[r²SCAN shifted to the HSE06 gap] CsFe4KS6 [Amm2, No. 38]: calculated onset energy in excess of the band gap Eg = 0.05 eV, direct optical absorption onset E_onset at 10 μm⁻¹ = 2.58 eV, 589 nm absorption coefficient due to k-conserving transitions = 0.00 per μm, ideal solar cell efficiency for a 0.5 μm thick absorber with direct absorption only = 12.4 %
[r²SCAN+rVV10 shifted to the HSE06 gap] ClH2I3Np2 [P3m1, No. 156]: calculated onset energy in excess of the band gap Eg = 0.01 eV, direct optical absorption onset E_onset at 10 μm⁻¹ = 2.77 eV, 589 nm absorption coefficient due to k-conserving transitions = 0.00 per μm, ideal solar cell efficiency for a 0.5 μm thick absorber with direct absorption only = 10.2 %